Simulation summary

1. Fe2HfSn (Fm-3m, no. 225): r²SCAN mean Bader basin volume (Fe) 14.5 Å³, mean Bader basin volume (Hf) 14.1 Å³, mean Bader basin volume (Sn) 19.4 Å³
2. Ca2Ag2USe6 (C2/m): r2SCAN+rVV10 mean Bader basin volume (Ag) 20.7 Å³, mean Bader basin volume (Ca) 13.8 Å³, mean Bader basin volume (U) 18.7 Å³, mean Bader basin volume (Se) 34.1 Å³
3. NaEuO2 (C2/c): r²SCAN mean Bader basin volume (Na) 8.6 Å³, mean Bader basin volume (Eu) 15.4 Å³, mean Bader basin volume (O) 16.8 Å³
4. Au6ZnGa2 (C2/m): r²SCAN mean Bader basin volume (Au) 20.3 Å³, mean Bader basin volume (Zn) 11.7 Å³, mean Bader basin volume (Ga) 13.2 Å³
5. ScNiRh4In2 (P4/mmm): r²SCAN mean Bader basin volume (Sc) 9.7 Å³, mean Bader basin volume (Ni) 11.7 Å³, mean Bader basin volume (Rh) 18.1 Å³, mean Bader basin volume (In) 14.8 Å³
6. TiV2Ga3 (Cmmm, no. 65): r²SCAN mean Bader basin volume (Ti) 11.2 Å³, mean Bader basin volume (V) 12.4 Å³, mean Bader basin volume (Ga) 17.4 Å³
7. CH4BaN6O4 (P-1, no. 2): r2SCAN+rVV10 mean Bader basin volume (Ba) 24.6 Å³, mean Bader basin volume (C) 5.0 Å³, mean Bader basin volume (O) 15.6 Å³, mean Bader basin volume (N) 11.2 Å³, mean Bader basin volume (H) 1.7 Å³
8. Pd6PtAu5 (Cmmm, no. 65): r²SCAN mean Bader basin volume (Pd) 14.9 Å³, mean Bader basin volume (Pt) 17.1 Å³, mean Bader basin volume (Au) 17.0 Å³
9. LaMn2Si (R3m, no. 160): r²SCAN mean Bader basin volume (La) 24.4 Å³, mean Bader basin volume (Mn) 17.5 Å³, mean Bader basin volume (Si) 23.6 Å³
10. Mg2AuZn6 (C2/m): r²SCAN mean Bader basin volume (Mg) 6.6 Å³, mean Bader basin volume (Au) 33.1 Å³, mean Bader basin volume (Zn) 16.6 Å³
11. Sr3In2(SeO3)6 (R-3c, no. 167): r²SCAN mean Bader basin volume (Sr) 17.3 Å³, mean Bader basin volume (In) 11.5 Å³, mean Bader basin volume (Se) 17.0 Å³, mean Bader basin volume (O) 15.8 Å³
12. Fe12N5 (P-31m, no. 162): r²SCAN mean Bader basin volume (Fe) 10.7 Å³, mean Bader basin volume (N) 9.2 Å³
13. Mn3RuPt12 (P4/mmm): r²SCAN mean Bader basin volume (Mn) 9.6 Å³, mean Bader basin volume (Ru) 13.2 Å³, mean Bader basin volume (Pt) 16.5 Å³
14. KSrNb2O6F (Immm): r²SCAN mean Bader basin volume (K) 20.6 Å³, mean Bader basin volume (Sr) 15.4 Å³, mean Bader basin volume (Nb) 9.6 Å³, mean Bader basin volume (O) 16.0 Å³, mean Bader basin volume (F) 11.4 Å³
15. Rb5NbO4F2 (Amm2, no. 38): r²SCAN mean Bader basin volume (Rb) 26.7 Å³, mean Bader basin volume (Nb) 12.3 Å³, mean Bader basin volume (O) 20.4 Å³, mean Bader basin volume (F) 18.7 Å³
16. CaCu3Zn2 (P6/mmm, no. 191): r²SCAN mean Bader basin volume (Ca) 13.6 Å³, mean Bader basin volume (Cu) 16.4 Å³, mean Bader basin volume (Zn) 15.3 Å³
17. VRh8Ga2 (C2/m, no. 12): r²SCAN mean Bader basin volume (V) 9.0 Å³, mean Bader basin volume (Rh) 14.9 Å³, mean Bader basin volume (Ga) 11.3 Å³
18. FeCuZn4 (C2/m, no. 12): r²SCAN mean Bader basin volume (Fe) 12.9 Å³, mean Bader basin volume (Cu) 13.0 Å³, mean Bader basin volume (Zn) 13.0 Å³
19. Ce2BrCl5 (Pm, no. 6): r2SCAN+U mean Bader basin volume (Ce) 19.2 Å³, mean Bader basin volume (Br) 32.9 Å³, mean Bader basin volume (Cl) 27.6 Å³
20. Y2GeO5 (Pnma, no. 62): r²SCAN mean Bader basin volume (Y) 12.4 Å³, mean Bader basin volume (Ge) 7.3 Å³, mean Bader basin volume (O) 14.5 Å³
21. LaPdGa2 (Cmmm, no. 65): r²SCAN mean Bader basin volume (La) 22.9 Å³, mean Bader basin volume (Pd) 21.7 Å³, mean Bader basin volume (Ga) 20.4 Å³
22. Sr2Pd2Bi3 (Cmcm): r2SCAN+rVV10 mean Bader basin volume (Sr) 20.0 Å³, mean Bader basin volume (Pd) 21.9 Å³, mean Bader basin volume (Bi) 36.2 Å³
23. TiVF6 (Fm-3m, no. 225): r2SCAN+U mean Bader basin volume (Ti) 6.7 Å³, mean Bader basin volume (V) 9.6 Å³, mean Bader basin volume (F) 15.4 Å³
24. Pd5Sb2 (P63cm, no. 185): r²SCAN mean Bader basin volume (Pd) 16.7 Å³, mean Bader basin volume (Sb) 17.7 Å³
25. KMnPaO5 (C2/c, no. 15): r2SCAN+U mean Bader basin volume (K) 19.5 Å³, mean Bader basin volume (Mn) 9.4 Å³, mean Bader basin volume (Pa) 16.0 Å³, mean Bader basin volume (O) 17.2 Å³
26. BaPt3Ga2 (P6/mmm, no. 191): r²SCAN mean Bader basin volume (Ba) 23.3 Å³, mean Bader basin volume (Pt) 22.0 Å³, mean Bader basin volume (Ga) 12.7 Å³
27. La3ZrIn12 (P4/mmm, no. 123): r²SCAN mean Bader basin volume (La) 23.5 Å³, mean Bader basin volume (Zr) 18.9 Å³, mean Bader basin volume (In) 27.0 Å³
28. K3Tl2InI6 (C2/m, no. 12): r2SCAN+rVV10 mean Bader basin volume (K) 22.8 Å³, mean Bader basin volume (Tl) 34.2 Å³, mean Bader basin volume (In) 33.3 Å³, mean Bader basin volume (I) 56.8 Å³
29. La3AgSi2 (Pnma, no. 62): r²SCAN mean Bader basin volume (La) 26.2 Å³, mean Bader basin volume (Ag) 23.6 Å³, mean Bader basin volume (Si) 31.8 Å³
30. ScPd2AuZn2 (P-3m1, no. 164): r²SCAN mean Bader basin volume (Sc) 9.9 Å³, mean Bader basin volume (Pd) 19.1 Å³, mean Bader basin volume (Au) 21.2 Å³, mean Bader basin volume (Zn) 12.5 Å³
31. Zr5C4N (R-3m, no. 166): r²SCAN mean Bader basin volume (Zr) 11.5 Å³, mean Bader basin volume (C) 14.5 Å³, mean Bader basin volume (N) 13.6 Å³
32. RbGaSnTe3 (Cmcm): r2SCAN+rVV10 mean Bader basin volume (Rb) 29.6 Å³, mean Bader basin volume (Ga) 18.0 Å³, mean Bader basin volume (Sn) 24.2 Å³, mean Bader basin volume (Te) 45.7 Å³